r2SCAN predicts that LuCuS2 in Pnma has a shear modulus μ of 38 GPa and a Young's modulus of 98 GPa.
r2SCAN predicts that ScRe in Pm-3m has a shear modulus μ of 15 GPa and a Young's modulus of 44 GPa.
r2SCAN gives RuGaAl in P4/nmm a shear modulus μ of 126 GPa and a Young's modulus of 307 GPa.
r2SCAN gives Hf3Os5Ga2 in R-3m a shear modulus μ of 99 GPa and a Young's modulus of 260 GPa.
PBE predicts that YMgTl in P-62m has a shear modulus μ of 39 GPa and a Young's modulus of 94 GPa.
PBE predicts that perovskite lanthanum titanium trioxide in Pnma (ISPIN = 1) has a shear modulus μ of 70 GPa and a Young's modulus of 186 GPa.
r2SCAN predicts that ScHfRh6Be in F-43m has a shear modulus μ of 94 GPa and a Young's modulus of 247 GPa.
r2SCAN gives Co2Be3 in P-3m1 (ISPIN = 1) a shear modulus μ of 46 GPa and a Young's modulus of 126 GPa.
r2SCAN+rVV10 predicts that Ag2UCl6 in P-3 has a shear modulus μ of 11 GPa and a Young's modulus of 32 GPa.
r2SCAN gives perovskite YGaO3 in Pnma a shear modulus μ of 94 GPa and a Young's modulus of 244 GPa.
r2SCAN predicts that HfPdGe in P63mc has a shear modulus μ of 62 GPa and a Young's modulus of 163 GPa.
r2SCAN predicts that BaPd2Cu3 in P6/mmm has a shear modulus μ of 37 GPa and a Young's modulus of 99 GPa.
PBE gives Zn2VO4 in Imma a shear modulus μ of 53 GPa and a Young's modulus of 143 GPa.
r2SCAN gives U2VN4 in I4/mmm a shear modulus μ of 116 GPa and a Young's modulus of 288 GPa.
r2SCAN predicts that V2NiB2H in P4/mbm has a shear modulus μ of 178 GPa and a Young's modulus of 438 GPa.
r2SCAN+rVV10 gives RbCuTiTe3 in P21/m a shear modulus μ of 14 GPa and a Young's modulus of 36 GPa.